{"formula": "hexagonal Ti3Pd13", "sg": "P-6m2", "xc": "MACE-MPA-0 (machine-learned potential)", "remark": "without LO-TO splitting", "highest optical phonon frequency at Γ [cm^-1]": 216}
{"formula": "K3TaSe4", "sg": "I-42m", "xc": "LDA", "remark": "without LO-TO splitting", "highest optical phonon frequency at Γ [cm^-1]": 287}
{"formula": "monoclinic AlNi2Cu5", "sg": "C2/m", "xc": "MACE-MPA-0 (machine-learned potential)", "remark": "without LO-TO splitting", "highest optical phonon frequency at Γ [cm^-1]": 294}
{"formula": "tetragonal Co2CuAl", "sg": "P4/mmm", "xc": "r²SCAN", "remark": "doubtful; without LO-TO splitting", "highest optical phonon frequency at Γ [cm^-1]": 357}
{"formula": "cubic MgCoAl4O8", "sg": "F-43m", "xc": "MACE-MPA-0 (machine-learned potential)", "remark": "without LO-TO splitting", "highest optical phonon frequency at Γ [cm^-1]": 728}
{"formula": "cubic MnCo7", "sg": "Im-3m", "xc": "MEAM (force field)", "remark": "without LO-TO splitting", "highest optical phonon frequency at Γ [cm^-1]": 263}
{"formula": "Sc4Ag2LiAl", "sg": "R-3m", "xc": "GGA-PBEsol", "remark": "without LO-TO splitting", "highest optical phonon frequency at Γ [cm^-1]": 348}
{"formula": "orthorhombic YTaN2O", "sg": "Ima2", "xc": "MACE-MPA-0 (machine-learned potential)", "remark": "without LO-TO splitting", "highest optical phonon frequency at Γ [cm^-1]": 897}
{"formula": "monoclinic LuIn2BiTe4", "sg": "P2/m", "xc": "PET-OMat-S (machine-learned potential)", "remark": "without LO-TO splitting", "highest optical phonon frequency at Γ [cm^-1]": 123}
{"formula": "Ta3Mo4", "sg": "R3m", "xc": "PET-OMat-S (machine-learned potential)", "remark": "without LO-TO splitting", "highest optical phonon frequency at Γ [cm^-1]": 228}
{"formula": "monoclinic GaBAl3O8", "sg": "Cm", "xc": "MACE-MPA-0 (machine-learned potential)", "remark": "without LO-TO splitting", "highest optical phonon frequency at Γ [cm^-1]": 1055}
{"formula": "rhombohedral Ta2ZnC", "sg": "R-3m", "xc": "HSE06", "remark": "without LO-TO splitting", "highest optical phonon frequency at Γ [cm^-1]": 704}
{"formula": "monoclinic Nb3SnGe5", "sg": "C2", "xc": "MACE-MPA-0 (machine-learned potential)", "remark": "without LO-TO splitting", "highest optical phonon frequency at Γ [cm^-1]": 235}
{"formula": "monoclinic CCl3F3Si", "sg": "C2/m", "case": "at 2 GPa", "xc": "rVV10", "remark": "without LO-TO splitting", "highest optical phonon frequency at Γ [cm^-1]": 1143}
{"formula": "tetragonal SrAg2SnSe4", "sg": "I-42m", "xc": "GGA-PBEsol", "remark": "without LO-TO splitting", "highest optical phonon frequency at Γ [cm^-1]": 231}
{"formula": "trigonal Pt2Al3", "sg": "P-3m1", "case": "uniaxially strained by -1.2% along [0001]", "xc": "MEAM (force field)", "remark": "without LO-TO splitting", "highest optical phonon frequency at Γ [cm^-1]": 482}
{"formula": "PtAu2Cu4", "sg": "Cmmm", "xc": "MACE-MPA-0 (machine-learned potential)", "remark": "without LO-TO splitting", "highest optical phonon frequency at Γ [cm^-1]": 210}
{"formula": "orthorhombic Ce2O2Cl5", "sg": "Cmmm", "xc": "MACE-MPA-0 (machine-learned potential)", "remark": "without LO-TO splitting", "highest optical phonon frequency at Γ [cm^-1]": 269}
{"formula": "tetragonal Mn14CrCo", "sg": "P4/mmm", "xc": "MACE-MPA-0 (machine-learned potential)", "remark": "without LO-TO splitting", "highest optical phonon frequency at Γ [cm^-1]": 189}
{"formula": "orthorhombic Ga4N2AsSb", "sg": "Pmm2", "xc": "r²SCAN", "remark": "without LO-TO splitting", "highest optical phonon frequency at Γ [cm^-1]": 624}
{"formula": "PbSnZnTe3", "sg": "Imm2", "xc": "PET-OMat-S (machine-learned potential)", "remark": "without LO-TO splitting", "highest optical phonon frequency at Γ [cm^-1]": 124}
{"formula": "trigonal Ta2CuCS2", "sg": "P3m1", "xc": "HSE06", "remark": "without LO-TO splitting", "highest optical phonon frequency at Γ [cm^-1]": 671}
{"formula": "tetragonal Ti3VRu4", "sg": "P4/mmm", "xc": "MACE-MPA-0 (machine-learned potential)", "remark": "without LO-TO splitting", "highest optical phonon frequency at Γ [cm^-1]": 345}
{"formula": "W5Nb", "sg": "P4/mmm", "xc": "PET-MAD-S 1.6 (machine-learned potential)", "remark": "without LO-TO splitting", "highest optical phonon frequency at Γ [cm^-1]": 228}
{"formula": "hexagonal ordered ZrPtGa0.5Al0.5", "sg": "P-6m2", "xc": "PET-OMat-S (machine-learned potential)", "remark": "without LO-TO splitting", "highest optical phonon frequency at Γ [cm^-1]": 313}
{"formula": "trigonal CoNi2Sn3", "sg": "P-3m1", "xc": "PET-OMat-S (machine-learned potential)", "remark": "without LO-TO splitting", "highest optical phonon frequency at Γ [cm^-1]": 176}
{"formula": "orthorhombic V2CoGa", "sg": "Immm", "xc": "vdW-DF2", "remark": "without LO-TO splitting", "highest optical phonon frequency at Γ [cm^-1]": 272}
{"formula": "tetragonal Ca2NiLi3Ga4", "sg": "P-4m2", "xc": "GGA-PBEsol", "remark": "without LO-TO splitting", "highest optical phonon frequency at Γ [cm^-1]": 471}
{"formula": "hexagonal Ti3Zr3VBi2", "sg": "P-62m", "xc": "PET-OMat-S (machine-learned potential)", "remark": "without LO-TO splitting", "highest optical phonon frequency at Γ [cm^-1]": 268}
{"formula": "monoclinic Co2AgPd", "sg": "P2_1/m", "xc": "GGA-PBEsol", "remark": "without LO-TO splitting", "highest optical phonon frequency at Γ [cm^-1]": 286}
{"formula": "C4Cl4S3", "sg": "P-1", "xc": "rVV10", "remark": "without LO-TO splitting", "highest optical phonon frequency at Γ [cm^-1]": 1376}
{"formula": "Ir2B3", "sg": "P63/mmc", "xc": "MACE-MPA-0 (machine-learned potential)", "remark": "doubtful: it relaxed to a cell whose proportions differ from the given one's by over 8%; without LO-TO splitting", "highest optical phonon frequency at Γ [cm^-1]": 671}